1. CaNiSb2(100) surface (space group P4/nmm), 6.5 Å film: HSE06 hybrid DFT E_vac − EF 3.78 eV
2. AgCr4AlS8 (space group F-43m), Vac(Cr)^{0}, 28-atom cell: HSE06 hybrid DFT (remark: not the ground state; doubtful) calculated largest gap near EF 0.595 eV